Simulation summary

Calculations on cubic MgZn₃O₄ in P4̄3m with PET-MAD-S 1.6 (machine-learned potential) yield a shear modulus (VRH average) of 42.13 GPa, a VRH Young's modulus of 114.9 GPa and a mixing energy relative to ZnO and MgO in the F4̄3m structure of -4.195 meV/atom. Calculations on the (010) surface of IrNiSi2 in Pmc21 (6.0 Å film) with DFT-PBE yield a surface formation energy of 2.63 J/m². With DFT-PBEsol, we obtain for an antimony-on-germanium substitution (Sb_Ge) in a sheet of GeS (germanium(II) sulfide) (with 25% antimony) a geometric thickness (center to center of the outermost atoms) of 2.509 angstrom, a mean dopant-site bond length (CN = 3) of 2.663 angstrom and an areal strain based on area per atom of 5.287 %. With SevenNet-0 (machine-learned potential), we obtain for a sheet of NbWTe3S an alloy formation energy referenced to the corresponding W₂Te₃S and Nb₂Te₃S sheets of 11.50 meV/atom.